[HSE06 on r2SCAN geometries] glassy InGaZnO4, O atom (bonded to 1 In, 1 Ga and 1 Zn at 1.83 to 2.17 Å) (the higher in coupling of 2 such), non-defective cell, melt-quench realization 4 (remark: such values missed their lab check; a learned potential made the glass): ¹⁷O NMR quadrupolar coupling parameter C_Q = 5.58 MHz